Relaxed structures from a DFT study of Pd on Al's site in YAl3N4 (Cm)

They can include metastable forms and reference structures, such as a clean host or a free molecule. Learned potentials proposed many of the starting structures, and made any amorphous part.

A periodic cell (Al26N36PdY9, charge -3), relaxed in HSE06 with forces of up to 0.12 eV/Å left:
72
Lattice="0 -9.8123 0 9.1326 0 5.0285 -8.6343 -4.9061 5.0669" pbc="T T T"
N 0.128 -8.176 1.265
N 0.174 -4.849 1.285
N 0.13 -1.581 1.27
Al 1.837 -8.199 2.016
Al 1.834 -1.592 2.024
Al 1.872 -4.871 2.051
Al -1.331 -8.161 2.408
Al -1.298 -4.876 2.421
Al -1.318 -1.61 2.427
Al 4.512 -0.017 2.503
N -1.217 -9.783 3.438
N -1.172 -6.509 3.365
N -1.161 -3.252 3.407
N 4.62 -8.163 3.506
N 4.672 -4.942 3.458
N 4.633 -1.685 3.505
N 1.304 -8.199 3.829
N 1.293 -1.572 3.849
N 1.339 -4.876 3.9
N -4.51 -13.042 4.032
N -4.607 -9.795 3.989
N -4.547 -6.545 4.026
N 7.141 -3.354 3.995
N 7.006 -9.805 4.276
Al 0.405 -9.782 4.419
Al 0.446 -6.554 4.354
Al 0.45 -3.21 4.438
Al -5.469 -11.447 4.495
Al 6.254 -8.171 4.526
Al -5.483 -8.149 4.497
Al 6.3 -4.955 4.482
Al -5.41 -4.881 4.534
Al 6.276 -1.663 4.504
Y 3.123 -11.437 5.082
Y -2.688 -9.855 5.073
Y 3.107 -8.117 5.104
Y -2.576 -6.559 5.103
Y 3.213 -4.882 5.091
Y -2.554 -3.331 5.14
N 0.35 -6.877 6.212
N 0.355 -12.773 6.341
N 3.37 -9.785 6.39
N -2.587 -8.238 6.424
N 3.392 -6.495 6.439
N -2.82 -4.958 6.366
N 3.445 -3.242 6.408
N -2.552 -11.469 6.451
N -5.814 -11.439 6.503
N 0.116 -9.797 6.54
N -5.803 -8.156 6.518
N -5.849 -4.894 6.522
N 6.048 -4.906 6.53
N 6.003 -8.137 6.575
N 6.028 -1.646 6.587
Al -0.79 -11.451 7.118
Al 5.078 -9.8 7.139
Al -0.843 -8.158 7.139
Al 5.079 -6.522 7.191
Al 5.116 -3.253 7.186
Al -4.059 -11.477 7.535
Al 1.895 -9.791 7.517
Al -4.051 -8.188 7.542
Al 1.813 -6.494 7.495
Pd -0.772 -5.602 7.486
Al 1.907 -3.235 7.465
N 2.055 -11.425 8.505
N 2.045 -8.163 8.499
N 2.155 -4.836 8.491
N -1.424 -11.478 9.03
Y 0.473 -4.891 9.932
Y 0.471 -8.115 10.02
Y 0.521 -11.419 10.071

A periodic cell (Al26N36PdY9, charge -1), relaxed in HSE06 with forces of up to 0.14 eV/Å left:
72
Lattice="0 -9.8123 0 9.1326 0 5.0285 -8.6343 -4.9061 5.0669" pbc="T T T"
N 0.146 -8.146 1.311
N 0.156 -4.863 1.316
N 0.127 -1.596 1.295
Al 1.867 -8.173 2.04
Al 1.848 -1.599 2.034
Al 1.865 -4.878 2.061
Al -1.333 -8.146 2.441
Al -1.317 -4.879 2.44
Al -1.329 -1.627 2.454
Al 4.553 -0.029 2.543
N -1.22 -9.783 3.425
N -1.198 -6.51 3.417
N 4.706 -4.917 3.426
N -1.213 -3.255 3.448
N 4.645 -8.147 3.456
N 4.621 -1.69 3.507
N 1.289 -1.575 3.848
N 1.307 -8.181 3.864
N 1.328 -4.875 3.916
N -4.617 -9.809 3.974
N -4.611 -6.523 3.993
N -4.571 -3.296 4.029
N 6.983 -9.776 4.18
Al 0.405 -9.786 4.413
Al 0.439 -6.543 4.388
Al 6.329 -4.903 4.443
Al 0.431 -3.21 4.439
Al -5.489 -11.462 4.488
Al -5.503 -8.173 4.482
Al 6.253 -8.111 4.502
Al -5.531 -4.909 4.485
Al 6.245 -1.66 4.518
Y -2.695 -9.864 5.048
Y 9.041 -9.765 5.003
Y 3.103 -11.486 5.097
Y 3.155 -8.17 5.057
Y -2.657 -6.563 5.077
Y 3.23 -4.9 5.053
Y -2.61 -3.378 5.16
N 0.323 -12.774 6.331
N 0.252 -6.771 6.292
N -2.552 -11.491 6.403
N 3.365 -9.817 6.377
N -2.584 -8.218 6.39
N 3.401 -6.535 6.386
N 3.41 -3.303 6.431
N -5.81 -11.431 6.503
N 0.115 -9.785 6.503
N -5.814 -8.158 6.498
N 6.016 -8.141 6.548
N -2.597 -5.021 6.544
N -5.809 -4.895 6.498
N 6.052 -4.899 6.501
N 6.026 -1.647 6.558
Al -0.797 -11.44 7.093
Al 5.069 -9.808 7.129
Al -0.849 -8.187 7.099
Al 5.085 -6.523 7.149
Al 5.097 -3.276 7.175
Al 1.893 -6.58 7.446
Pd -0.796 -5.302 7.414
Al 1.845 -3.25 7.44
Al -4.053 -11.45 7.503
Al 1.887 -9.822 7.498
Al -4.06 -8.183 7.516
N 1.908 -4.93 8.437
N 2.034 -11.453 8.498
N 2.023 -8.184 8.476
N -1.415 -11.44 9.001
N -1.435 -8.169 9.008
Y 0.515 -11.415 10.075
Y 0.504 -8.141 10.059

A periodic cell (Al26N36PdY9, charge +1), relaxed in HSE06 with forces of up to 0.14 eV/Å left:
72
Lattice="0 -9.8123 0 9.1326 0 5.0285 -8.6343 -4.9061 5.0669" pbc="T T T"
N 0.143 -8.177 1.328
N 0.142 -4.896 1.33
N 0.141 -1.62 1.329
Al 1.857 -8.169 2.067
Al 1.86 -4.896 2.055
Al 1.857 -1.624 2.065
Al -1.344 -4.901 2.429
Al -1.338 -8.165 2.454
Al -1.337 -1.635 2.458
Al 4.529 -9.803 2.58
N -1.235 -9.805 3.434
N -1.237 -6.529 3.447
N 4.724 -4.897 3.401
N 4.64 -8.122 3.467
N -1.239 -3.276 3.45
N 4.637 -1.67 3.471
N 1.279 -8.178 3.916
N 1.319 -4.897 3.914
N 1.273 -1.618 3.913
N -4.625 -9.801 3.973
N -4.613 -6.513 3.994
N -4.617 -3.28 3.994
N 7.003 -9.8 4.071
Al 0.388 -9.803 4.424
Al 0.422 -6.528 4.385
Al 6.332 -4.896 4.436
Al 0.419 -3.269 4.386
Al -5.509 -11.439 4.483
Al -5.509 -8.164 4.485
Al 6.241 -8.109 4.506
Al -5.538 -4.899 4.501
Al 6.241 -1.681 4.507
Y 9.038 -9.806 5.031
Y 3.237 -4.897 5.027
Y 3.146 -11.462 5.078
Y -8.621 -11.441 5.06
Y -2.707 -9.801 5.056
Y 3.154 -8.153 5.079
Y -2.687 -6.473 5.089
Y -2.692 -3.312 5.091
N -2.562 -11.471 6.376
N 3.363 -9.807 6.38
N -2.564 -8.128 6.377
N 0.233 -6.602 6.39
N 3.394 -6.508 6.394
N 3.395 -3.291 6.395
N 0.235 -3.191 6.393
N -5.819 -11.439 6.5
N 0.107 -9.802 6.503
N -5.819 -8.167 6.501
N 6.025 -8.154 6.522
N -5.786 -4.897 6.532
N 6.045 -4.897 6.484
N 6.028 -1.641 6.524
N -2.548 -4.895 6.612
Al -0.861 -11.425 7.132
Al 5.065 -9.805 7.129
Al -0.862 -8.177 7.133
Al 5.086 -6.519 7.138
Al 5.086 -3.275 7.14
Pd -0.758 -4.898 7.256
Al -4.064 -11.434 7.494
Al 1.897 -9.805 7.506
Al -4.065 -8.172 7.495
Al 1.935 -6.537 7.502
Al 1.937 -3.26 7.504
N 2.009 -11.444 8.48
N 2.009 -8.165 8.478
N 1.926 -4.899 8.493
N -1.418 -11.45 8.998
N -1.42 -8.152 8.998
Y 0.512 -8.164 10.086

A periodic cell (Al26N36PdY9, charge +1), relaxed in HSE06 with forces of up to 0.20 eV/Å left:
72
Lattice="0 -9.8123 0 9.1326 0 5.0285 -8.6343 -4.9061 5.0669" pbc="T T T"
N 0.147 -8.179 1.328
N 0.138 -4.897 1.337
N 0.146 -1.62 1.329
Al 1.862 -8.17 2.066
Al 1.854 -4.897 2.066
Al 1.862 -1.624 2.065
Al -1.35 -4.9 2.436
Al -1.337 -8.167 2.45
Al -1.336 -1.632 2.453
Al 4.553 -9.802 2.557
N -1.232 -9.805 3.432
N -1.241 -6.532 3.444
N 4.715 -4.896 3.413
N -1.242 -3.27 3.446
N 4.651 -8.129 3.461
N 4.649 -1.662 3.463
N 1.28 -8.179 3.917
N 1.302 -4.897 3.926
N 1.275 -1.615 3.915
N -4.623 -9.802 3.968
N -4.623 -6.517 3.991
N -4.625 -3.277 3.99
N 7.032 -9.803 4.069
Al 0.386 -9.803 4.432
Al 0.411 -6.537 4.388
Al 6.322 -4.897 4.449
Al 0.41 -3.26 4.387
Al -5.509 -11.434 4.491
Al -5.509 -8.17 4.492
Al 6.25 -8.107 4.497
Al -5.54 -4.899 4.494
Al 6.25 -1.686 4.498
Y -2.708 -9.8 5.047
Y 9.059 -9.807 5.034
Y 3.228 -4.898 5.032
Y 3.155 -11.456 5.07
Y -8.62 -11.438 5.064
Y -8.621 -8.167 5.061
Y 3.161 -8.158 5.071
Y -2.694 -6.485 5.087
Y -2.697 -3.297 5.087
N 0.233 -12.932 6.401
N -2.57 -11.456 6.383
N 3.361 -9.807 6.381
N -2.572 -8.141 6.383
N 0.232 -6.673 6.401
N 3.389 -6.515 6.393
N 3.391 -3.284 6.392
N -5.823 -11.435 6.508
N 0.106 -9.801 6.505
N -5.823 -8.171 6.508
N 6.026 -8.157 6.513
N -5.781 -4.897 6.525
N 6.038 -4.898 6.49
N 6.029 -1.638 6.514
N -2.534 -4.893 6.564
Al -0.871 -11.4 7.138
Al 5.064 -9.805 7.125
Al -0.873 -8.201 7.138
Al 5.083 -6.522 7.139
Al 5.084 -3.274 7.139
Pd -0.735 -4.895 7.259
Al -4.068 -11.431 7.5
Al 1.893 -9.805 7.507
Al -4.069 -8.173 7.5
Al 1.934 -6.552 7.508
Al 1.936 -3.245 7.507
N 2.011 -11.437 8.49
N 2.011 -8.173 8.489
N 1.927 -4.898 8.475
N -1.421 -11.442 9.002
N -1.423 -8.163 9.002

A periodic cell (Al26N36PdY9, net moment 3 μB), relaxed in HSE06 with forces of up to 0.12 eV/Å left:
72
Lattice="0 -9.8123 0 9.1326 0 5.0285 -8.6343 -4.9061 5.0669" pbc="T T T"
N 0.134 -8.188 1.311
N 0.15 -4.898 1.342
N 0.133 -1.608 1.31
Al 1.84 -8.179 2.064
Al 1.856 -4.896 2.082
Al 1.84 -1.613 2.062
Al -1.336 -8.175 2.443
Al -1.333 -4.9 2.447
Al -1.336 -1.624 2.444
Al 4.53 -9.804 2.5
N -1.228 -9.806 3.44
N -1.214 -6.535 3.434
N 4.704 -4.898 3.429
N -1.215 -3.265 3.434
N 4.66 -8.146 3.461
N 4.659 -1.65 3.463
N 1.281 -8.182 3.915
N 1.278 -1.609 3.913
N -4.623 -13.073 3.985
N -4.622 -9.802 3.981
N -4.623 -6.531 3.985
N 1.299 -4.895 3.953
N 7.071 -9.802 4.102
Al 0.388 -9.802 4.442
Al 0.411 -6.55 4.422
Al 0.41 -3.242 4.421
Al -5.509 -11.434 4.499
Al -5.51 -8.17 4.499
Al 6.267 -8.134 4.492
Al -5.513 -4.896 4.501
Al 6.319 -4.896 4.456
Al 6.267 -1.658 4.492
Y 3.224 -4.9 5.05
Y -2.695 -13.074 5.064
Y -8.628 -11.437 5.067
Y 3.165 -11.445 5.061
Y -2.703 -9.802 5.062
Y -8.629 -8.17 5.066
Y 3.169 -8.165 5.061
Y -2.695 -6.53 5.064
N 0.235 -12.892 6.438
N -2.569 -11.443 6.405
N 3.357 -9.805 6.389
N -2.57 -8.161 6.405
N 0.233 -6.712 6.439
N 3.387 -6.531 6.388
N -2.683 -4.896 6.419
N 3.388 -3.268 6.387
N -5.824 -11.439 6.522
N 0.108 -9.802 6.516
N -5.824 -8.166 6.522
N 6.02 -8.158 6.526
N -5.83 -4.896 6.53
N 6.037 -4.897 6.505
N 6.021 -1.636 6.526
Al -0.859 -11.407 7.141
Al 5.062 -9.804 7.135
Al -0.859 -8.196 7.141
Al 5.077 -6.532 7.141
Pd -0.749 -4.894 7.107
Al 5.077 -3.263 7.141
Al -4.06 -11.441 7.513
Al 1.89 -9.806 7.514
Al -4.061 -8.168 7.514
Al 1.927 -6.557 7.508
Al 1.928 -3.242 7.508
N 2.016 -11.434 8.506
N 2.016 -8.177 8.505
N 2.008 -4.899 8.47
N -1.426 -11.438 9.015
N -1.428 -8.165 9.015
Y 0.457 -4.898 10.037

A periodic cell (Al26N36PdY9, charge +3), relaxed in DD-RSH-CAM with forces of up to 0.17 eV/Å left:
72
Lattice="0 -9.8123 0 9.1326 0 5.0285 -8.6343 -4.9061 5.0669" pbc="T T T"
N 0.11 -8.152 1.302
N 0.115 -4.928 1.33
N 0.124 -1.624 1.302
Al 1.816 -1.681 2.04
Al 1.794 -8.139 2.062
Al 1.821 -4.92 2.063
Al -1.371 -8.185 2.43
Al -1.383 -4.976 2.404
Al -1.4 -1.597 2.365
Al 4.215 -9.808 2.72
N -1.406 -3.273 3.325
N -1.228 -9.827 3.392
N 4.656 -8.172 3.397
N 4.658 -4.893 3.44
N 4.627 -1.627 3.428
N -1.283 -6.582 3.505
N 1.307 -8.231 3.893
N 1.217 -4.91 3.915
N 1.242 -1.674 3.882
N -4.611 -9.803 3.973
N -4.756 -3.301 3.965
Al 0.308 -3.272 4.043
N -4.453 -6.561 4.1
N 7.004 -9.806 4.2
Al 0.38 -9.842 4.381
Al 0.401 -6.624 4.418
Al -5.477 -8.177 4.521
Al 6.238 -8.152 4.523
Al 6.265 -4.892 4.468
Al 6.225 -1.659 4.533
Al -5.507 -11.332 4.609
Al -5.486 -5.07 4.601
Y -2.809 -13.052 5.004
Y -2.692 -9.694 4.992
Y 3.167 -8.152 5.113
Y 3.14 -4.935 5.066
Y 3.101 -1.713 5.096
Y -2.544 -6.358 5.266
N -0.344 -3.199 6.096
N -0.938 -4.226 6.157
N -2.676 -11.42 6.307
N 3.328 -9.848 6.356
N -2.561 -8.09 6.398
N 0.312 -6.852 6.376
N 3.419 -6.532 6.442
N 3.489 -3.326 6.378
N -5.841 -11.434 6.546
N 0.071 -9.888 6.533
N -5.836 -8.193 6.52
N 5.984 -8.17 6.524
N 6.056 -4.953 6.477
N -5.814 -4.923 6.539
N 5.989 -1.644 6.5
Al 5.029 -9.818 7.114
Al -0.824 -8.247 7.118
Al 5.208 -3.312 7.051
Al -1.068 -11.24 7.184
Al 5.106 -6.552 7.186
Al -4.119 -11.41 7.5
Al 1.918 -9.848 7.542
Al -4.088 -8.184 7.497
Al 1.939 -6.607 7.521
Pd -0.838 -5.461 7.498
Al 2.675 -3.32 7.97
N 2.051 -8.215 8.524
N 2.084 -11.463 8.552
N 2.106 -4.995 8.572
N -1.508 -11.446 8.985
N -1.459 -8.162 8.998
Y 0.464 -11.444 10.034
Y 0.459 -14.696 10.052
Y 0.492 -8.186 10.077

A periodic cell (Al26N36PdY9, charge +2, net moment 1 μB), relaxed in DD-RSH-CAM with forces of up to 0.43 eV/Å left:
72
Lattice="0 -9.8123 0 9.1326 0 5.0285 -8.6343 -4.9061 5.0669" pbc="T T T"
N 0.11 -8.249 1.221
N 0.108 -1.569 1.22
N 0.117 -4.908 1.396
Al 1.816 -8.186 2.003
Al 1.814 -1.627 2.001
Al 1.831 -4.906 2.098
Al -1.337 -8.196 2.416
Al -1.337 -1.619 2.417
Al -1.373 -4.909 2.477
Al 4.352 -9.814 2.666
N -1.234 -9.814 3.398
N 4.609 -8.136 3.436
N 4.696 -4.907 3.409
N 4.605 -1.678 3.44
N -1.297 -6.58 3.482
N -1.3 -3.238 3.484
N 6.832 -9.814 3.772
N 1.272 -8.207 3.831
N 1.268 -1.603 3.829
N -4.597 -9.812 3.946
N 1.275 -4.904 4.006
N -4.51 -6.529 4.057
N -4.513 -3.282 4.056
Al 0.382 -9.811 4.376
Al 0.39 -6.619 4.375
Al 6.317 -4.907 4.44
Al 0.388 -3.194 4.373
Al -5.467 -11.443 4.501
Al -5.466 -8.18 4.501
Al 6.183 -8.037 4.494
Al -5.485 -4.907 4.482
Al 6.181 -1.778 4.497
Y -2.688 -9.812 5.013
Y 3.093 -11.491 5.082
Y -8.615 -11.424 5.063
Y -8.616 -8.204 5.061
Y 3.1 -8.14 5.081
Y 3.245 -4.909 5.083
Y -2.609 -6.408 5.254
Y -2.617 -3.4 5.253
N 3.349 -9.816 6.344
N 0.263 -12.758 6.371
N -2.587 -11.49 6.371
N -2.588 -8.133 6.371
N 0.258 -6.862 6.371
N 3.43 -6.536 6.433
N 3.432 -3.281 6.433
N -5.85 -11.44 6.509
N 0.105 -9.81 6.504
N -5.851 -8.185 6.508
N 6.033 -8.18 6.458
N -5.75 -4.908 6.511
Pd -0.281 -4.901 6.527
N 6.049 -4.908 6.495
N 6.034 -1.634 6.461
Al -0.842 -11.38 7.112
Al 5.053 -9.813 7.095
Al -0.843 -8.241 7.113
Al 5.124 -6.534 7.182
Al 5.126 -3.28 7.182
Al 1.966 -13.031 7.534
Al -4.113 -11.423 7.473
Al 1.918 -9.812 7.521
Al -4.114 -8.202 7.473
Al 1.962 -6.596 7.531
N -1.956 -4.917 7.5
N 2.052 -11.433 8.522
N 2.052 -8.191 8.521
N 2.008 -4.908 8.504
N -1.428 -11.449 8.986
N -1.43 -8.176 8.987
Y 0.297 -4.907 9.895

A periodic cell (Al26N36PdY9, charge +1, net moment 2 μB), relaxed in DD-RSH-CAM with forces of up to 0.14 eV/Å left:
72
Lattice="0 -9.8123 0 9.1326 0 5.0285 -8.6343 -4.9061 5.0669" pbc="T T T"
N 0.155 -8.179 1.333
N 0.14 -4.909 1.343
N 0.154 -1.64 1.332
Al 1.868 -8.176 2.066
Al 1.851 -4.907 2.072
Al 1.867 -1.638 2.064
Al -1.33 -8.18 2.449
Al -1.343 -4.911 2.443
Al -1.329 -1.642 2.449
N -1.214 -9.817 3.426
N 4.684 -8.152 3.447
N -1.234 -6.548 3.446
N 4.711 -4.908 3.428
N -1.235 -3.276 3.446
N 4.682 -1.662 3.449
N 1.294 -8.188 3.918
N 1.291 -4.906 3.942
N 1.291 -1.624 3.916
N -4.619 -9.812 3.968
N -4.633 -6.527 3.98
N -4.634 -3.286 3.979
N 7.079 -9.812 4.078
Al 0.398 -9.812 4.432
Al 0.411 -6.56 4.386
Al 0.409 -3.255 4.385
Al -5.511 -11.441 4.488
Al -5.511 -8.183 4.489
Al 6.273 -8.117 4.488
Al -5.538 -4.907 4.473
Al 6.321 -4.906 4.451
Al 6.273 -1.695 4.488
Y -2.698 -9.809 5.039
Y 9.093 -9.815 5.047
Y 3.216 -4.91 5.042
Y 3.181 -11.456 5.051
Y -8.621 -11.445 5.064
Y -8.622 -8.185 5.063
Y 3.186 -8.174 5.052
Y -2.701 -6.514 5.078
Y -2.702 -3.292 5.077
N 0.229 -12.875 6.415
N -2.573 -11.454 6.379
N 3.359 -9.816 6.376
N -2.574 -8.163 6.38
N 0.229 -6.749 6.417
N 3.383 -6.539 6.384
N 3.383 -3.28 6.382
N -5.815 -11.443 6.519
N 0.107 -9.811 6.51
N -5.815 -8.183 6.519
N 6.027 -8.168 6.509
N -5.778 -4.907 6.513
N -2.489 -4.902 6.518
N 6.033 -4.907 6.498
N 6.028 -1.646 6.51
Al -0.877 -11.395 7.134
Al 5.059 -9.814 7.123
Al -0.878 -8.226 7.135
Al 5.074 -6.536 7.132
Al 5.074 -3.28 7.132
Pd -0.719 -4.901 7.268
Al -4.054 -11.439 7.503
Al 1.899 -9.815 7.505
Al -4.055 -8.188 7.503
Al 1.933 -6.586 7.5
Al 1.935 -3.232 7.499
Al -4.037 -4.907 7.595
N 1.899 -4.908 8.435
N 2.017 -11.441 8.498
N 2.017 -8.19 8.498
N -1.419 -11.444 9.003
N -1.421 -8.179 9.004

A periodic cell (Al26N36PdY9, net moment 1 μB), relaxed in DD-RSH-CAM:
72
Lattice="0 -9.8123 0 9.1326 0 5.0285 -8.6343 -4.9061 5.0669" pbc="T T T"
N 0.139 -8.172 1.32
N 0.144 -4.897 1.329
N 0.138 -1.625 1.32
Al 1.854 -8.176 2.059
Al 1.853 -4.896 2.069
Al 1.853 -1.618 2.058
Al -1.33 -4.9 2.443
Al -1.333 -8.16 2.455
Al -1.333 -1.639 2.456
Al 4.564 -9.804 2.552
N -1.226 -9.805 3.43
N -1.219 -6.529 3.446
N 4.717 -4.897 3.419
N -1.221 -3.272 3.447
N 4.648 -8.128 3.474
N 4.647 -1.667 3.476
N 1.289 -8.187 3.892
N 1.315 -4.895 3.928
N 1.285 -1.605 3.892
N -4.623 -9.802 3.977
N -4.619 -6.512 3.998
N -4.62 -3.281 3.998
N 7.003 -9.8 4.147
Al 0.396 -9.802 4.418
Al 0.422 -6.55 4.414
Al 6.33 -4.896 4.438
Al 0.42 -3.245 4.413
Al -5.51 -11.44 4.485
Al -5.511 -8.163 4.486
Al 6.249 -8.118 4.511
Al -5.546 -4.898 4.484
Al 6.249 -1.671 4.51
Y 9.046 -9.804 5.027
Y 3.23 -4.9 5.041
Y 3.145 -11.456 5.07
Y -2.701 -9.801 5.053
Y 3.15 -8.155 5.071
Y -2.677 -6.493 5.093
Y -2.679 -3.298 5.095
N 0.249 -12.886 6.367
N -2.569 -11.452 6.387
N 3.361 -9.806 6.379
N -2.569 -8.15 6.387
N 0.249 -6.719 6.365
N 3.389 -6.516 6.397
N 3.389 -3.282 6.396
N -5.819 -11.437 6.51
N 0.109 -9.802 6.505
N -5.819 -8.168 6.51
N 6.017 -8.146 6.544
N -5.801 -4.897 6.518
N -2.569 -4.896 6.545
N 6.041 -4.896 6.501
N 6.02 -1.647 6.545
Al -0.848 -11.422 7.113
Al 5.059 -9.804 7.132
Al -0.847 -8.18 7.113
Al 5.075 -6.521 7.148
Al 5.074 -3.273 7.149
Pd -0.757 -4.901 7.286
Al -4.056 -11.436 7.506
Al 1.893 -9.806 7.505
Al -4.056 -8.172 7.507
Al 1.894 -6.56 7.469
Al 1.896 -3.238 7.47
N 2.016 -11.439 8.488
N 2.016 -8.171 8.487
N 1.899 -4.899 8.451
N -1.421 -11.446 9
N -1.422 -8.156 9
Y 0.508 -11.438 10.083
Y 0.508 -8.169 10.081

A periodic cell (Al26N36PdY9, charge -1, net moment 2 μB), relaxed in DD-RSH-CAM with forces of up to 0.24 eV/Å left:
72
Lattice="0 -9.8123 0 9.1326 0 5.0285 -8.6343 -4.9061 5.0669" pbc="T T T"
N 0.126 -8.195 1.284
N 0.164 -4.906 1.307
N 0.126 -1.62 1.284
Al 1.831 -8.197 2.037
Al 1.831 -1.616 2.037
Al 1.864 -4.906 2.06
Al -1.328 -8.172 2.434
Al -1.304 -4.905 2.433
Al -1.328 -1.638 2.434
Al 4.517 -9.811 2.502
N -1.223 -9.811 3.428
N -1.186 -6.534 3.417
N 4.722 -4.906 3.41
N -1.187 -3.276 3.418
N 4.647 -8.144 3.472
N 4.647 -1.666 3.473
N 1.294 -8.204 3.874
N 1.332 -4.906 3.92
N 1.292 -1.608 3.874
N -4.618 -9.813 3.976
N -4.609 -6.535 3.986
N -4.608 -3.277 3.987
N 7.015 -9.811 4.191
Al 0.398 -9.812 4.407
Al 0.434 -6.563 4.417
Al 6.336 -4.906 4.428
Al 0.434 -3.251 4.417
Al -5.5 -11.453 4.478
Al -5.5 -8.172 4.478
Al 6.26 -8.159 4.505
Al -5.517 -4.907 4.487
Al 6.26 -1.652 4.506
Y 3.243 -4.907 5.029
Y 3.148 -11.466 5.059
Y -2.695 -9.812 5.054
Y 3.151 -8.165 5.059
Y -2.664 -6.533 5.063
Y -2.663 -3.282 5.065
N 0.282 -12.88 6.361
N -2.555 -11.455 6.394
N 3.369 -9.815 6.373
N -2.555 -8.171 6.394
N 0.284 -6.748 6.359
N 3.406 -6.53 6.375
N -2.753 -4.908 6.397
N 3.407 -3.287 6.377
N -5.816 -11.453 6.502
N 0.12 -9.813 6.501
N -5.815 -8.172 6.502
N -5.849 -4.906 6.515
N 6.053 -4.907 6.499
N 6.014 -8.151 6.556
N 6.016 -1.661 6.556
Al -0.827 -11.443 7.104
Al 5.068 -9.812 7.131
Al -0.827 -8.182 7.103
Al 5.081 -6.535 7.145
Al 5.082 -3.277 7.145
Pd -0.78 -4.909 7.156
Al -4.041 -11.456 7.505
Al 1.901 -9.813 7.497
Al -4.04 -8.167 7.506
Al 1.914 -6.558 7.459
Al 1.914 -3.256 7.461
N 2.001 -4.907 8.45
N 2.027 -11.446 8.482
N 2.028 -8.179 8.481
N -1.417 -11.456 9
N -1.418 -8.167 8.999
Y 0.424 -4.907 10.01
Y 0.512 -11.448 10.067
Y 0.511 -8.178 10.066

A periodic cell (Al26N36PdY9, charge -2, net moment 1 μB), relaxed in DD-RSH-CAM with forces of up to 0.26 eV/Å left:
72
Lattice="0 -9.8123 0 9.1326 0 5.0285 -8.6343 -4.9061 5.0669" pbc="T T T"
N 0.128 -8.178 1.279
N 0.178 -4.883 1.316
N 0.12 -1.596 1.27
Al 1.834 -8.191 2.032
Al 1.825 -1.595 2.031
Al 1.875 -4.887 2.074
Al -1.32 -8.159 2.438
Al -1.286 -4.887 2.45
Al -1.318 -1.623 2.443
Al 4.498 -9.822 2.513
N -1.213 -9.792 3.44
N -1.165 -6.517 3.418
N 4.717 -4.913 3.44
N -1.169 -3.257 3.432
N 4.638 -8.145 3.49
N 4.626 -1.673 3.513
N 1.297 -1.579 3.849
N 1.306 -8.198 3.855
N 1.346 -4.886 3.929
N -4.603 -9.804 3.994
N -4.595 -6.537 4.004
N -4.556 -3.265 4.028
N 6.988 -9.792 4.259
Al 0.409 -9.795 4.412
Al 0.452 -6.559 4.417
Al 0.449 -3.214 4.449
Al -5.478 -11.454 4.498
Al -5.489 -8.168 4.494
Al 6.258 -8.145 4.52
Al -5.484 -4.897 4.507
Al 6.34 -4.91 4.452
Al 6.255 -1.645 4.522
Y 3.112 -11.469 5.096
Y -2.68 -9.84 5.072
Y 3.136 -8.162 5.075
Y -2.645 -6.567 5.077
Y 3.244 -4.897 5.064
Y -2.6 -3.322 5.131
N 0.366 -12.76 6.341
N 0.358 -6.838 6.311
N -2.541 -11.467 6.428
N 3.375 -9.808 6.391
N -2.562 -8.209 6.416
N 3.428 -6.529 6.39
N -2.813 -4.964 6.394
N 3.436 -3.284 6.415
N -5.806 -11.442 6.516
N 0.121 -9.794 6.528
N -5.807 -8.159 6.515
N -5.861 -4.896 6.518
N 6.068 -4.903 6.525
N 6.019 -8.138 6.584
N 6.026 -1.654 6.588
Al -0.784 -11.446 7.104
Al 5.077 -9.805 7.148
Al -0.818 -8.169 7.112
Al 5.094 -6.527 7.17
Al 5.105 -3.268 7.185
Pd -0.875 -5.33 7.328
Al -4.034 -11.458 7.526
Al 1.901 -9.808 7.513
Al -4.035 -8.168 7.534
Al 1.925 -6.553 7.467
Al 1.894 -3.245 7.454
N 2.052 -11.439 8.509
N 2.044 -8.174 8.499
N 2.043 -4.898 8.46
N -1.411 -11.453 9.02
N -1.428 -8.18 9.029
Y 0.427 -4.88 9.983
Y 0.521 -11.425 10.075
Y 0.508 -8.165 10.065

A periodic cell (Al26N36PdY9, charge -3), relaxed in DD-RSH-CAM with forces of up to 0.25 eV/Å left:
72
Lattice="0 -9.8123 0 9.1326 0 5.0285 -8.6343 -4.9061 5.0669" pbc="T T T"
N 0.122 -8.173 1.262
N 0.175 -4.856 1.283
N 0.123 -1.588 1.262
Al 1.827 -8.201 2.018
Al 1.821 -1.593 2.023
Al 1.868 -4.873 2.056
Al -1.327 -8.156 2.412
Al -1.287 -4.875 2.425
Al -1.315 -1.611 2.428
Al 4.505 -0.01 2.497
N -1.216 -9.782 3.438
N -1.169 -6.507 3.377
N -1.157 -3.251 3.413
N 4.624 -8.158 3.504
N 4.679 -4.94 3.46
N 4.631 -1.677 3.504
N 1.31 -8.203 3.834
N 1.298 -1.573 3.847
N 1.341 -4.879 3.906
N -4.521 -13.043 4.029
N -4.605 -9.796 3.995
N -4.555 -6.545 4.024
N 7.144 -3.351 3.998
N 6.998 -9.806 4.294
Al 0.407 -9.786 4.406
Al 0.449 -6.561 4.363
Al 0.453 -3.207 4.441
Al -5.472 -11.446 4.495
Al -5.484 -8.151 4.495
Al 6.255 -8.17 4.522
Al 6.305 -4.953 4.478
Al -5.422 -4.881 4.527
Al 6.27 -1.662 4.505
Y 3.12 -11.445 5.082
Y -2.686 -9.844 5.073
Y 3.115 -8.13 5.099
Y -2.59 -6.566 5.101
Y 3.213 -4.884 5.088
Y -2.569 -3.312 5.133
N 0.364 -6.882 6.22
N 0.372 -12.755 6.337
N -2.857 -4.949 6.338
N -2.546 -11.46 6.445
N 3.37 -9.791 6.389
N -2.582 -8.232 6.426
N 3.398 -6.505 6.424
N 3.447 -3.248 6.401
N -5.815 -11.442 6.508
N 0.115 -9.793 6.543
N -5.804 -8.156 6.521
N -5.864 -4.897 6.524
N 6.05 -4.909 6.539
N 6.003 -8.137 6.583
N 6.025 -1.647 6.596
Al -0.786 -11.447 7.113
Al 5.073 -9.8 7.146
Al -0.838 -8.158 7.137
Al 5.074 -6.525 7.192
Al 5.11 -3.254 7.186
Al -4.047 -11.472 7.533
Al 1.9 -9.789 7.518
Al -4.042 -8.184 7.545
Al 1.832 -6.501 7.486
Pd -0.759 -5.618 7.513
Al 1.915 -3.227 7.461
N 2.057 -11.419 8.508
N 2.047 -8.162 8.503
N 2.146 -4.838 8.48
N -1.42 -11.476 9.03
Y 0.474 -4.887 9.931
Y 0.47 -8.128 10.018
Y 0.52 -11.42 10.067
